Within PBEsol, Si: the Si(001) surface with 1 As, 1 P and 3 H added, structure 780da6 is found to have an energy relative to the starting structure of 1.51 eV.